Compound	Space group	Functional	Remark	ΔE_mix vs. Fm-3m InSb and Fm-3m AlSb [meV atom⁻¹]
Al3InSb4	Pm-3m	r2SCAN+D4	doubtful: it includes the strain energy of another functional's geometry	29.52
ordered Al0.25In0.75Sb	Pm-3m	RPBE	doubtful: it includes the strain energy of another functional's geometry	29.06